Task: estimate the CHGNet 0.3.0 (machine-learned potential) result for ordered Al0.5In0.5P (P-4m2).
Answer: B0 59 GPa

Task: estimate the r2SCAN result for ordered Si0.5Sn0.375Ge0.125 (P-43m).
Answer: B0 68 GPa

Q: What does PBEsol give for CsAg2Cl2I (P21/m)?
A: The B0 is 11 GPa.

Q: What does PET-OMAD-S (machine-learned potential) give for MoRuN2 (P63/mmc)?
A: The B0 is 321 GPa.

Q: What does GFN1-xTB (tight binding) give for ordered AlAs0.75P0.25 (P-43m)?
A: The B0 is 69 GPa.

Task: estimate the PBEsol result for Sr5Ta2Nb2O15 (P-3m1).
Answer: B0 132 GPa

Task: estimate the PBE result for HfPdBi (I4mm).
Answer: B0 85 GPa

Q: What does EAM (force field) give for CoAl6 (C2/m)?
A: The B0 is 84 GPa.